Calculated properties

Li2InSb (P4/mmm) by PBE+D3(BJ) -> calculated band gap 0.00 eV
TiIrAl2 (I4/mmm) by PBE -> calculated band gap 0.00 eV
Cd5HgZn2Se8 (P3m1) by HSE06@PBE -> calculated band gap 0.92 eV
NaY2ScS4 (C2/m), +3% uniaxial strain along [010], other dimensions held by PBE -> calculated band gap 0.00 eV
PbGe2Se3 (Immm) by LDA -> calculated band gap 0.00 eV
FeRhPdAl (Pmmm) by r2SCAN (remark: not the ground state) -> calculated band gap 0.00 eV
cubic ZrO2 (Fm-3m) by GW (G0W0@PBE) -> calculated band gap 4.80 eV; vs measured: band gap = 5.8 eV (cubic fluorite, indirect)
HfSiO4 (P-6m2), -1.5% biaxial strain in the (0001) plane by AM05 -> calculated band gap 4.91 eV; vs measured: unstrained HfSiO4 (amorphous): band gap = 6.0 eV
β-NaS, +1% uniaxial strain along [0001] by GW (G0W0@PBE) -> calculated band gap 2.83 eV
ZnCdHgSe3 (P3m1) by r2SCAN -> calculated band gap 0.41 eV
Zr2S3Te (P3m1), on the lattice of Mo2S3Te by HSE06 -> calculated band gap 0.00 eV
Ni2SiO4 (Fd-3m), spins ferromagnetic by B3LYP -> calculated band gap 4.36 eV
SnGe3 (P3m1) by vdW-DF-cx -> calculated band gap 0.00 eV
PbGeCSi (Pm) by WC -> calculated band gap 0.00 eV
Hf3ZrO8 (Pmm2), +2.4% biaxial strain in the (100) plane by HSE06@PBE -> calculated band gap 6.27 eV
C3Si (P6_3mc) by PBE -> calculated band gap 2.01 eV